Calculated properties

Crystal  System  Theory  Remark  Common logarithm of the fraction of sites occupied by the intact molecule at equilibrium at 250 °C, disregarding reactions
TiN (100), bare  RuO4 adsorbed on a full inhibitor layer of thiophene (bound by thiophene → C4H3S* + ½ H2; 3.9 per nm²), 10 Pa gas pressure, 1.78 nm² cell  transition-state theory on optB88-vdW//r2SCAN+rVV10  not checked against measurements; its electronic state is in doubt; with estimated vibrations  0.0